Calculated properties

NbMoS4 (space group Cm)
functional: r2SCAN+rVV10
density of states within about 0.2 eV of the Fermi energy: 0.429 states/eV per atom

Ge2V3C3Sn2 (space group P3m1), lattice parameters set to Ge2Si3C3Sn2 values
functional: MS2
density of states within about 0.2 eV of the Fermi energy: 0.444 states/eV per atom
spin polarisation in the vicinity of the Fermi level: 33.03 %
largest local magnetic moment (spin contribution): 1.237 Bohr magnetons

Sn2N (space group I41/amd)
functional: PBE+D3(BJ)
density of states within about 0.2 eV of the Fermi energy: 0.440 states/eV per atom

TiTaRuCo (space group Pmmm), lattice parameters set to TiTaRuAl values
functional: PBEsol
density of states within about 0.2 eV of the Fermi energy: 1.175 states/eV per atom
average vF: 2.896 10⁵ m/s
spin polarisation in the vicinity of the Fermi level: -25.01 %
largest local magnetic moment (spin contribution): 1.322 Bohr magnetons
intraband plasma frequency ωp (isotropic average): 5.119 eV
direction-averaged ρλ: 7.572 10⁻¹⁶ Ω m²

LaZrBr2 (space group R3m), -1% (0001) biaxial strain
functional: PBE+D3(BJ)
remark: doubtful: the average over energy may be far from the value at the Fermi level itself, and can even change the other way
density of states within about 0.2 eV of the Fermi energy: 1.100 states/eV per atom

Hf3TiN4 (space group Pm-3m)
functional: AM05
density of states within about 0.2 eV of the Fermi energy: 0.362 states/eV per atom

ordered Zr0.5Hf0.5N (space group P-6m2)
functional: r2SCAN+rVV10
density of states within about 0.2 eV of the Fermi energy: 0.255 states/eV per atom

MoP (space group P-6m2), +1.2% uniaxial strain along [11-20]
functional: LDA
density of states within about 0.2 eV of the Fermi energy: 0.415 states/eV per atom
average vF: 5.952 10⁵ m/s

Pt3SSe5 (space group P3m1)
functional: rev-vdW-DF2
density of states within about 0.2 eV of the Fermi energy: 0.167 states/eV per atom

Ta3Sb2 (space group R-3m), on the lattice of V3Sb2
functional: r²SCAN
density of states within about 0.2 eV of the Fermi energy: 0.543 states/eV per atom

RuNiAl2 (space group P4/mmm), under +1.5% shear between [100] and [001]
functional: PBE
density of states within about 0.2 eV of the Fermi energy: 0.351 states/eV per atom
average vF: 5.296 10⁵ m/s
E_strained − E_unstrained: 0.948 meV atom⁻¹
shearing stress: 1.573 GPa

epsilon-Fe2N-type W2C, +1.5% (0001) biaxial strain
functional: LDA
density of states within about 0.2 eV of the Fermi energy: 0.591 states/eV per atom

calcite-type VBO3 (space group R-3c), +2.4% biaxial strain parallel to (0001), zero out-of-plane strain
functional: PBE
density of states within about 0.2 eV of the Fermi energy: 0.431 states/eV per atom
spin polarisation in the vicinity of the Fermi level: 100 %
largest local magnetic moment (spin contribution): 1.923 Bohr magnetons

Sc3W3Bi2 (space group Amm2), 2 GPa
functional: r²SCAN
density of states within about 0.2 eV of the Fermi energy: 0.858 states/eV per atom

Sn2Si3C2Ge3 (space group R3m), +2.4% (0001) biaxial strain
functional: PBEsol
density of states within about 0.2 eV of the Fermi energy: 0.126 states/eV per atom
E_strained − E_unstrained: 11.00 meV atom⁻¹
half-trace of the in-plane stress tensor (compression negative): 3.842 GPa

Mg2Cu3Au (space group R-3m)
functional: PBE
density of states within about 0.2 eV of the Fermi energy: 0.432 states/eV per atom